At the r²SCAN level, a vanadium-on-Hf substitution in LaHf₂Pd₉ (P4/mmm, #123) (1-in-4 replacement) shows a unit-cell parameter a of 4.042 Å, a unit-cell parameter c of 12.11 Å, a mean dopant-site bond length (CN = 12) of 2.799 Å and a volumetric strain based on volume per atom of -0.975 %. According to HSE06, Ag4Al3GaSe8 (P1) has a mean nearest-neighbour (NN) distance of gallium for a coordination number of 4 of 2.423 Å.